formula & symmetry & system & method & remark & result \\
\hline
HfZrO4 & P21 & Pt on Zr's site, an ordered alloy & DD-RSH-CAM & - & Pt–O nearest-neighbour bond length for charge +3 1.94 Å; off-center distance of the Pt dopant, charge state +3 0.32 Å; Pt–O nearest-neighbour bond length for charge +1 1.95 Å; off-center distance of the Pt dopant, charge state +1 0.38 Å; Pt–O nearest-neighbour bond length for charge 0 1.97 Å; off-center distance of the Pt dopant, charge state 0 0.35 Å \\
monoclinic WO$_3$ & P2$_1$/c & Pt$_{\mathrm{W}}$ & hybrid DFT (HSE06) & this charge state isn't settled & Pt–O nearest-neighbour bond length for charge -1 1.88 Å; off-center distance of the Pt dopant, charge state -1 0.25 Å; Pt–O nearest-neighbour bond length for charge -2 1.93 Å; off-center distance of the Pt dopant, charge state -2 0.20 Å; Pt–O nearest-neighbour bond length for charge -3 1.93 Å; off-center distance of the Pt dopant, charge state -3 0.19 Å \\
rhombohedral BaTiO$_3$ & R3m & Pt$_{\mathrm{Ti}}$ & DD-RSH-CAM & - & Pt–O nearest-neighbour bond length for charge 0 2.00 Å; off-center distance of the Pt dopant, charge state 0 0.19 Å; Pt–O nearest-neighbour bond length for charge -1 2.03 Å; off-center distance of the Pt dopant, charge state -1 0.17 Å; Pt–O nearest-neighbour bond length for charge -2 2.04 Å; off-center distance of the Pt dopant, charge state -2 0.14 Å \\
α-TeO$_2$ & P4$_1$2$_1$2 & Pt$_{\mathrm{Te}}$ & DD-RSH-CAM & this charge state isn't settled & Pt–O nearest-neighbour bond length for charge -1 1.94 Å; off-center distance of the Pt dopant, charge state -1 0.42 Å; Pt–O nearest-neighbour bond length for charge -2 2.01 Å; off-center distance of the Pt dopant, charge state -2 0.58 Å; Pt–O nearest-neighbour bond length for charge -4 2.04 Å; off-center distance of the Pt dopant, charge state -4 0.32 Å \\